Simulation summary

Q: What does PET-MAD-S 1.6 (machine-learned potential) give for ordered Mg₀.₅Cd₀.₅O (R3m, #160)?
A: The atomic volume is 13.9 Å3/atom.

Q: What does GFN1-xTB (tight binding) give for Pb₆SSe₅ (C2/m, #12) (-1% biaxial strain parallel to (100))?
A: The energy difference ΔE with respect to the unstrained lattice is 1.028 meV per atom and the average in-plane stress (tensile positive) is -0.725 GPa.

Task: estimate the Stillinger-Weber (force field) result for ordered Hg₀.₆Zn₀.₄Te (I4̄m2, #119) (uniaxial [001] strain of +2.4%, laterally clamped).
Answer: energy difference ΔE with respect to the unstrained lattice 3.452 meV per atom and σ (uniaxial, tension positive) 1.456 GPa

Task: estimate the PBEsol result for YPd₅Si (P4/mmm, #123).
Answer: elastic constant C33 258.6 GPa, elastic constant C44 59.38 GPa, Poisson's ratio νH in the Hill approximation 0.325, polycrystalline longitudinal elastic wave velocity vl 5.079 km s⁻¹, polycrystalline transverse sound velocity 2.585 km s⁻¹ and ΘD (elastic) 342.7 K

Task: estimate the PET-OMat-S (machine-learned potential) result for Ti₃Pt₃PbSi₂ (Imm2, #44).
Answer: frequency of the lowest Γ-point optical mode (negative values denote imaginary frequencies) 87.51 cm^-1, mean phonon thermal conductivity κph at a temperature of 300 K 12.11 W/m·K and κl,avg (300 K, no isotope scattering) 12.26 W/m·K

Q: What does HSE06+D3 give for BTe (Fmm2, #42)?
A: The theoretical minimum vertical band gap is 3.165 eV.

Q: What does MS2 give for Si₃GeSn₂ (P3m1, #156) (-2.25% biaxial strain parallel to (0001))?
A: The theoretical minimum vertical band gap is 0.604 eV.

Task: estimate the BEEF-vdW result for GaGeTe (C2/m).
Answer: atomic volume 30.2 Å3/atom